{"compound": "glassy Si0.89B0.06Ca0.05O0.46N0.97", "method": "r2SCAN+rVV10", "remark": "a learned potential made the glass", "gravimetric density [g cm⁻³]": 2.759, "E [GPa]": 171, "mean cation coordination number": 4.05, "average bond length [Å]": 1.763, "formation energy per atom [eV atom⁻¹]": -1.60}
{"compound": "glassy ZrO2-BaO (molar ratio 56:44)", "method": "r2SCAN+rVV10", "remark": "a learned potential made the glass", "gravimetric density [g cm⁻³]": 5.277, "E [GPa]": 75.0, "mean cation coordination number": 6.42, "average bond length [Å]": 2.433, "formation energy per atom [eV atom⁻¹]": -3.47}
{"compound": "non-crystalline Ti45B32Ta23", "method": "r2SCAN", "remark": "a learned potential made the glass", "gravimetric density [g cm⁻³]": 8.061, "average atomic coordination": 11.7, "average bond length [Å]": 2.671, "formation energy per atom [eV atom⁻¹]": -0.265}
{"compound": "glassy Hf0.6Ba0.4O0.64N0.64", "method": "r2SCAN+rVV10", "remark": "a learned potential made the glass", "gravimetric density [g cm⁻³]": 7.585, "E [GPa]": 75.8, "mean cation coordination number": 5.62, "average bond length [Å]": 2.425, "formation energy per atom [eV atom⁻¹]": -2.47}
{"compound": "glassy ZrO2-Al2O3-HfO2 (molar ratio 57.7:28.2:14.1)", "method": "r2SCAN+rVV10", "remark": "a learned potential made the glass", "gravimetric density [g cm⁻³]": 5.214, "E [GPa]": 152, "mean cation coordination number": 5.77, "average bond length [Å]": 2.016, "formation energy per atom [eV atom⁻¹]": -3.49}
{"compound": "amorphous Sb50Se50", "method": "r2SCAN+rVV10", "remark": "a learned potential made the glass", "gravimetric density [g cm⁻³]": 5.417, "E [GPa]": 21.7, "average atomic coordination": 2.64, "formation energy per atom [eV atom⁻¹]": -0.127}
{"compound": "amorphous Si23Te77", "method": "r2SCAN+rVV10", "remark": "a learned potential made the glass", "gravimetric density [g cm⁻³]": 4.783, "E [GPa]": 16.9, "average atomic coordination": 2.50, "average bond length [Å]": 2.607, "formation energy per atom [eV atom⁻¹]": 0.0455}
{"compound": "glassy B0.64Si0.36O1.31N0.25", "method": "r2SCAN+rVV10", "remark": "a learned potential made the glass", "gravimetric density [g cm⁻³]": 2.097, "E [GPa]": 53.1, "mean cation coordination number": 3.34, "average bond length [Å]": 1.497, "formation energy per atom [eV atom⁻¹]": -2.37}
{"compound": "glassy SiO2-B2O3-Y2O3 (molar ratio 75:14.4:10.6)", "method": "r2SCAN+rVV10", "remark": "a learned potential made the glass", "gravimetric density [g cm⁻³]": 2.717, "E [GPa]": 53.7, "mean cation coordination number": 4.09, "average bond length [Å]": 1.748, "formation energy per atom [eV atom⁻¹]": -3.00}
{"compound": "glassy Si25Te75", "method": "r2SCAN+rVV10", "remark": "a learned potential made the glass", "gravimetric density [g cm⁻³]": 4.727, "E [GPa]": 17.0, "average atomic coordination": 2.54, "average bond length [Å]": 2.595, "formation energy per atom [eV atom⁻¹]": 0.0399}
{"compound": "amorphous Fe57P24Si19", "method": "r2SCAN", "remark": "a learned potential made the glass", "gravimetric density [g cm⁻³]": 6.251, "average atomic coordination": 10.6, "average bond length [Å]": 2.499, "formation energy per atom [eV atom⁻¹]": -0.116}
{"compound": "non-crystalline Fe66Si20B14", "method": "r2SCAN", "remark": "a learned potential made the glass", "gravimetric density [g cm⁻³]": 6.698, "average atomic coordination": 11.9, "average bond length [Å]": 2.482, "formation energy per atom [eV atom⁻¹]": -0.0590}
{"compound": "glassy Te84Si16", "method": "r2SCAN+rVV10", "remark": "a learned potential made the glass", "gravimetric density [g cm⁻³]": 5.121, "E [GPa]": 18.6, "average atomic coordination": 2.46, "average bond length [Å]": 2.684, "formation energy per atom [eV atom⁻¹]": 0.0716}
{"compound": "amorphous Y47Al31Hf22 oxide", "method": "r2SCAN+rVV10", "remark": "a learned potential made the glass", "gravimetric density [g cm⁻³]": 5.682, "E [GPa]": 126, "mean cation coordination number": 5.78, "average bond length [Å]": 2.137, "formation energy per atom [eV atom⁻¹]": -3.65}
{"compound": "amorphous Si75Ge25 oxide", "method": "r2SCAN+rVV10", "remark": "a learned potential made the glass", "gravimetric density [g cm⁻³]": 2.611, "E [GPa]": 61.6, "mean cation coordination number": 4.00, "average bond length [Å]": 1.651, "formation energy per atom [eV atom⁻¹]": -2.65}
{"compound": "glassy Bi2O3-Al2O3-Ta2O5 (molar ratio 61:32:7)", "method": "r2SCAN+rVV10", "remark": "a learned potential made the glass", "gravimetric density [g cm⁻³]": 7.257, "E [GPa]": 60.7, "mean cation coordination number": 4.89, "average bond length [Å]": 2.123, "formation energy per atom [eV atom⁻¹]": -2.06}
{"compound": "glassy In2O3-Ga2O3-ZnO (34.1 mol% In2O3 and 24.6 mol% Ga2O3, balance ZnO)", "method": "r2SCAN+rVV10", "remark": "a learned potential made the glass", "gravimetric density [g cm⁻³]": 6.088, "E [GPa]": 102, "mean cation coordination number": 4.96, "average bond length [Å]": 2.043, "formation energy per atom [eV atom⁻¹]": -1.79}
{"compound": "glassy Te52Sb40Ge8", "method": "r2SCAN+rVV10", "remark": "a learned potential made the glass", "gravimetric density [g cm⁻³]": 5.856, "E [GPa]": 22.8, "average atomic coordination": 2.76, "average bond length [Å]": 2.872, "formation energy per atom [eV atom⁻¹]": 0.0253}
{"compound": "glassy Te85Si15", "method": "r2SCAN+rVV10", "remark": "a learned potential made the glass", "gravimetric density [g cm⁻³]": 5.162, "E [GPa]": 18.9, "average atomic coordination": 2.39, "average bond length [Å]": 2.682, "formation energy per atom [eV atom⁻¹]": 0.0753}
{"compound": "glassy La2O3-HfO2-Sc2O3 (molar ratio 56.1:37.4:6.5)", "method": "r2SCAN+rVV10", "remark": "a learned potential made the glass", "gravimetric density [g cm⁻³]": 6.770, "E [GPa]": 92.5, "mean cation coordination number": 6.45, "average bond length [Å]": 2.365, "formation energy per atom [eV atom⁻¹]": -3.73}
{"compound": "glassy Al2O3-HfO2-La2O3 (molar ratio 57.3:29.1:13.7)", "method": "r2SCAN+rVV10", "remark": "a learned potential made the glass", "gravimetric density [g cm⁻³]": 4.999, "E [GPa]": 128, "mean cation coordination number": 5.15, "average bond length [Å]": 2.019, "formation energy per atom [eV atom⁻¹]": -3.42}
{"compound": "amorphous Sn50In34Al8Si8 oxide", "method": "r2SCAN+rVV10", "remark": "a learned potential made the glass", "gravimetric density [g cm⁻³]": 6.131, "E [GPa]": 117, "mean cation coordination number": 5.49, "average bond length [Å]": 2.054, "formation energy per atom [eV atom⁻¹]": -1.95}
{"compound": "glassy HfO2-ZnO (molar ratio 63:37)", "method": "r2SCAN+rVV10", "remark": "a learned potential made the glass", "gravimetric density [g cm⁻³]": 8.264, "E [GPa]": 121, "mean cation coordination number": 5.57, "average bond length [Å]": 2.069, "formation energy per atom [eV atom⁻¹]": -3.10}
{"compound": "glassy Ta2O5-SiO2-Nb2O5 (molar ratio 52.4:41.3:6.3)", "method": "r2SCAN+rVV10", "remark": "a learned potential made the glass", "gravimetric density [g cm⁻³]": 5.942, "E [GPa]": 83.0, "mean cation coordination number": 5.07, "average bond length [Å]": 1.872, "formation energy per atom [eV atom⁻¹]": -2.98}